First-principles data

the reaction ZnCl* → Zn* + Cl* on Rh(111) / RPBE//rev-vdW-DF2 / energy barrier for the surface reaction from the adsorbed initial state: 0.59 eV
reaction AlH2(hfac)* → AlH(hfac)* + H* on Ru(0001), hfac: hexafluoroacetylacetonate / r2SCAN+rVV10//rev-vdW-DF2 (remark: this method puts whole depositions too far uphill) / reaction energy with each species adsorbed separately: -0.33 eV
bare Si(100), with buckled dimers (p(2×2)), reaction Ge2H6 → GeH2(GeH3)* + H*, 1.18 nm² cell, gas at 10 Pa / transition-state theory on HSE06-D3(BJ)//r2SCAN+rVV10 (remark: r2SCAN+rVV10 missed its lab check on sticking probabilities; a lower path may exist; with estimated vibrations) / k_B T² d ln k/dT for the reaction from the adsorbed state at 250 °C: 0.35 eV / log10 of the surface reaction rate constant relative to the adsorbed state, k in s⁻¹, T = 250 °C: 10.7 / log10 of the backward rate constant (s⁻¹) at 250 °C: -6.0 / log10 of the reaction probability at 250 °C: 0.0
RuAl [Pm-3m], free-standing 1.12 nm thick (111) film, 13 atomic layers, both faces Al-terminated, with 6.5 N atoms/nm² adsorbed in an ordered layer on the top face, 300 K, current along [10-1] / PBEsol on rescaled r2SCAN geometries (remark: not checked against measurements) / conductance per unit width in the ballistic limit (Fermi energy shifted by -0.2 eV): 10.7 G₀/nm / conductance per unit width in the ballistic limit (Fermi energy shifted by -0.1 eV): 9.28 G₀/nm / conductance per unit width in the ballistic limit (Fermi energy shifted by +0.1 eV): 7.81 G₀/nm / conductance per unit width in the ballistic limit (Fermi energy shifted by +0.2 eV): 6.30 G₀/nm
bare Mo(110) surface, reaction [C4H9S]* + Mo(MeCp)(CO)2(NO) → [C4H9S]Mo(MeCp)(CO)(NO)* + CO (Mo(MeCp)(CO)2(NO) = dicarbonyl(methylcyclopentadienyl)(nitrosyl)molybdenum) at a full inhibitor layer of butanethiol (bound by BuSH → C4H9S* + ½ H2; 5.9 per nm²), 1.54 nm² cell, gas at 10 Pa / transition-state theory on optB88-vdW//r2SCAN+rVV10 (remark: not checked against measurements; from a constrained structure, not a true saddle; with estimated vibrations) / log10 of the surface reaction rate constant relative to the adsorbed state, k in s⁻¹, T = 250 °C: -42.6
β-Si3N4, substitutional Au on the Si site, charge -1, atom: N with 2 Si at 1.67 to 1.69 Å and 1 Au at 1.97 Å, 2.0 Å from the defect / HSE06 ΔSCF on r2SCAN geometries (remark: such values missed their lab check; the ground state's spin is unsure) / nitrogen 1s core-electron binding energy minus its value at the same site in the defect-free lattice: -1.14 eV / N 1s XPS chemical shift vs. the mean of all nitrogen sites in the defect-free crystal: -1.44 eV
amorphous indium gallium oxide with an atomic In:Ga ratio of 3:1, In atom (bonded to 5 O; to 6 O without the defect; 3.50 Å from the defect) at interstitial H (charge -1; as H on metal; nearest metals In at 1.8 Å, In at 2.0 Å, Ga at 2.4 Å, In at 2.9 Å and In at 3.5 Å) / r²SCAN (remark: such values missed their lab check, which had only other elements; a learned potential made the glass; usually not the lowest form at this charge; includes a lasting rearrangement of the glass) / QCC C_Q for In-115: -181 MHz / EFG tensor asymmetry: 0.03
amorphous Ga-Zn oxide (Ga:Zn = 5:1), O atom (bonded to 3 Ga; 3.54 Å from the defect) at an O vacancy holding one H (charge +1; as H on metal; the missing O was bonded to 3 Ga; nearest metals Ga at 1.8 Å, Ga at 2.2 Å, Ga at 2.4 Å, Ga at 3.3 Å and Ga at 3.5 Å) / r²SCAN (remark: such values missed their lab check; a learned potential made the glass) / C_Q (e²qQ/h) of ¹⁷O: 5.95 MHz / EFG tensor asymmetry: 0.27